Calculated properties

C<sub>3</sub>Mo<sub>2</sub>Ta<sub>2</sub> [C2/m] / r2SCAN / volumetric mass density 11.74 g/cm3 / nearest-neighbor distance averaged over all atoms 2.132 Å / a 10.28 Å / b-axis lattice constant 3.096 Å / lattice parameter c 5.355 Å / angle β between the conventional lattice vectors a and c 101.7 deg
Ca2Au3 [P-3m1] / r2SCAN / volumetric mass density 8.798 g/cm3 / nearest-neighbor distance averaged over all atoms 2.922 Å / a 4.909 Å / lattice parameter c 6.070 Å / average distance from the Au site to its first coordination shell 3.145 Å
Ge<sub>5</sub>HfN<sub>8</sub> [R-3m] / r2SCAN / volumetric mass density 7.337 g/cm3 / nearest-neighbor distance averaged over all atoms 1.942 Å / a 5.934 Å / lattice parameter c 14.55 Å / mean Hf-site bond distance (CN = 6) 2.120 Å
NbNi<sub>2</sub>Si<sub>2</sub> [I4/mmm] / r2SCAN / volumetric mass density 6.934 g/cm3 / nearest-neighbor distance averaged over all atoms 2.342 Å / a 3.587 Å / lattice parameter c 9.917 Å / mean Nb-site bond distance (CN = 16) 2.923 Å
BiNaSrZn [F-43m] / r2SCAN / volumetric mass density 5.381 g/cm3 / nearest-neighbor distance averaged over all atoms 3.379 Å / a 7.804 Å / mean Zn-site bond distance (CN = 8) 3.379 Å
Au<sub>3</sub>MgMn<sub>2</sub> [P4/mmm] / r2SCAN (remark: not the ground state) / volumetric mass density 11.89 g/cm3 / nearest-neighbor distance averaged over all atoms 2.789 Å / a 3.209 Å / lattice parameter c 9.829 Å / mean Mn-site bond distance (CN = 12) 2.924 Å
MgHgZn2Se4 [P-4m2] / HSE06 / volumetric mass density 5.477 g/cm3 / nearest-neighbor distance averaged over all atoms 2.517 Å / a 4.149 Å / lattice parameter c 11.82 Å / mean Se-site bond distance (CN = 4) 2.549 Å
InScSe<sub>3</sub> [P2<sub>1</sub>/m] / PBEsol / volumetric mass density 4.939 g/cm3 / nearest-neighbor distance averaged over all atoms 2.579 Å / a 6.779 Å / b-axis lattice constant 3.973 Å / lattice parameter c 10.35 Å / angle β between the conventional lattice vectors a and c 106.9 deg
AlGa<sub>2</sub>InP<sub>4</sub> [Cm] / r2SCAN / volumetric mass density 3.848 g/cm3 / nearest-neighbor distance averaged over all atoms 2.317 Å / a 13.31 Å / b-axis lattice constant 3.917 Å / lattice parameter c 6.805 Å / angle β between the conventional lattice vectors a and c 99.72 deg
FrRbSSe<sub>3</sub> [Cm] / PBEsol / volumetric mass density 4.924 g/cm3 / nearest-neighbor distance averaged over all atoms 2.691 Å / a 8.537 Å / b-axis lattice constant 4.405 Å / lattice parameter c 10.48 Å / angle β between the conventional lattice vectors a and c 98.92 deg
P<sub>4</sub>SnTl<sub>2</sub>Zn [I-42m] / HSE06 / volumetric mass density 5.966 g/cm3 / nearest-neighbor distance averaged over all atoms 2.476 Å / a 5.836 Å / lattice parameter c 11.71 Å / mean Tl–neighbor distance (4 nearest neighbors) 2.590 Å
RbKTl2Ag4Te4 [C2/m] / PBEsol / volumetric mass density 6.758 g/cm3 / nearest-neighbor distance averaged over all atoms 2.991 Å / a 20.44 Å / b-axis lattice constant 4.725 Å / lattice parameter c 8.182 Å / angle β between the conventional lattice vectors a and c 113.5 deg